DFT results

| Compound | Space group | System | Method | Remark | Result |
|---|---|---|---|---|---|
| Mo1 Ni4 Ti1 | C2/m, No. 12 | - | PET-OMat-S (machine-learned potential) | - | shear modulus (Hill average) 76.17 GPa; Young's modulus (Hill average) 202.3 GPa |
| α-WB | I41/amd | (110) surface, 5.5 Å film | vdW-DF | - | density of states within about 0.4 eV of the Fermi level 0.457 states/eV per atom |
| HfNbAlC | P-3m1 | (10-10) surface, 13.9 Å film | PBE | - | density of states within about 0.2 eV of the Fermi level 0.535 states/eV per atom |
| As1 B2 N1 | P1, No. 1 | - | r²SCAN+D3(BJ) | - | volume 10.6 Å³/atom |
| Ti2CGe MAX phase | P63/mmc | Zr substituting for Ti, 1 in 16 | PBE | doubtful: the average over energy may be far from the value at the Fermi level itself, and can even change the other way | density of states within about 0.4 eV of the Fermi level 0.419 states/eV per atom |
| F6 Ge1 K1 Na1 | F4̄3m, No. 216 | oxygen dopant on a fluorine site, doped with 16.7% oxygen | PBE | - | net spin moment of the cell 1 μB; largest spin moment on one atom 0.730 μB |
| Cd4 S1 Se2 Te1 | P4̄2m, No. 111 | - | PBEsol | - | volume 28.5 Å³/atom |
| Bi1 Fe2 O6 Ti1 | R3, No. 146 | - | PBEsol | not the ground state | volume 11.5 Å³/atom |